* AlN/GaN heterojunction at +0% strain with NbN as the gate, a 7 ML barrier and In in atomic plane 4 of the channel: PBE (remark: planes in order from the GaN) sheet carrier density ns 20.3 10¹²/cm², average potential barrier height 1.61 eV, smallest out-of-plane buckling of a nitride atomic layer 0.58 Å, electron gas depth 7.91 Å, energy spacing of the quantised sub-bands 0.997 eV
* 12-monolayer aluminum nitride film sandwiched between TiC and +0%-strained GaN with indium in channel plane 2: LDA (remark: planes in order from the GaN) sheet carrier density ns 21.7 10¹²/cm², average potential barrier height 2.22 eV, smallest out-of-plane buckling of a nitride atomic layer 0.55 Å, electron gas depth 3.46 Å, energy spacing of the quantised sub-bands 0.840 eV